{"compound": "(100) orthorhombic ordered PdGe0.5Si0.5 surface", "space_group": "No. 31", "system": "slab thickness = 3.4 Å", "method": "DFT (PBEsol)", "surface energy [J/m²]": 1.32}
{"compound": "ZrRuN2", "space_group": "R-3m", "system": "(11-20) surface, 6.6 Å film", "method": "rev-vdW-DF2", "remark": "doubtful: it includes the strain energy of another functional's geometry", "surface energy [J/m²]": 3.01}
{"compound": "Sr2ZrTiO6", "space_group": "I4/m", "system": "(100) surface, 5.7 Å film", "method": "PET-OMat-S (machine-learned potential)", "surface energy [J/m²]": 0.82}
{"compound": "TaTiO4", "space_group": "Cmmm", "system": "(010) surface, 6.8 Å film", "method": "SevenNet-l3i5 (machine-learned potential)", "surface energy [J/m²]": 0.52}
{"compound": "(010) monoclinic Li2AgBr3 surface", "space_group": "No. 12", "system": "slab thickness = 12.0 Å", "method": "MACE-MPA-0 (machine-learned potential)", "surface energy [J/m²]": 0.20}
{"compound": "(100) tetragonal YMnSi surface", "space_group": "No. 129", "system": "slab thickness = 5.8 Å", "method": "DFT (PBEsol)", "surface energy [J/m²]": 1.83}
{"compound": "(001) orthorhombic HfTi2N3 surface", "space_group": "No. 71", "system": "slab thickness = 4.6 Å", "method": "DFT (PBE)", "remark": "doubtful: it includes the strain energy of another functional's geometry", "surface energy [J/m²]": 2.78}
{"compound": "CoAg", "space_group": "P-6m2", "system": "(11-20) surface, 9.3 Å film", "method": "DFT (PBEsol)", "surface energy [J/m²]": 1.18}
{"compound": "(11-20) CuPt-type In0.5Al0.5P surface", "system": "slab thickness = 8.1 Å", "method": "PBE+D3(BJ)", "remark": "doubtful: it includes the strain energy of another functional's geometry", "surface energy [J/m²]": 0.90}
{"compound": "(11-20) hexagonal RhCo surface", "space_group": "No. 187", "system": "slab thickness = 6.6 Å", "method": "RPBE", "remark": "doubtful: it includes the strain energy of another functional's geometry", "surface energy [J/m²]": 2.29}
{"compound": "(100) tetragonal InAl2AsSb2 surface", "space_group": "No. 119", "system": "slab thickness = 4.3 Å", "method": "DFT-LDA", "surface energy [J/m²]": 0.57}
{"compound": "(001) monoclinic FeTi2S4 surface", "space_group": "No. 12", "system": "slab thickness = 15.0 Å", "method": "DFT (PBE)", "remark": "doubtful", "surface energy [J/m²]": 1.52}
{"compound": "(10-10) InN surface", "system": "slab thickness = 6.1 Å", "method": "vdW-DF-C09", "remark": "doubtful: it includes the strain energy of another functional's geometry", "surface energy [J/m²]": 1.46}
{"compound": "rock-salt SnSe", "space_group": "Fm-3m", "system": "(110) surface, 8.4 Å film", "method": "DFT (PBEsol)", "surface energy [J/m²]": 0.32}
{"compound": "(100) monoclinic Ru3Rh4 surface", "space_group": "No. 12", "system": "slab thickness = 4.5 Å", "method": "DFT-LDA", "remark": "doubtful: it includes the strain energy of another functional's geometry", "surface energy [J/m²]": 3.30}
{"compound": "(11-20) rhombohedral ordered Ge0.5Si0.5C surface", "space_group": "No. 160", "system": "slab thickness = 7.9 Å", "method": "PET-OMAD-S (machine-learned potential)", "surface energy [J/m²]": 2.07}